Simulation summary

Q: What does r2SCAN+U give for ScTi2VO6 (P1, #1)?
A: The distance between the nearest titanium and oxygen atoms is 1.89 Å, the distance between the nearest scandium and oxygen atoms is 2.02 Å and the distance between the nearest vanadium and oxygen atoms is 2.09 Å.

Task: estimate the r²SCAN result for Cr2FeNi (Pmmm, #47).
Answer: distance between nearest chromium atoms 2.52 Å and distance between the nearest iron and nickel atoms 2.52 Å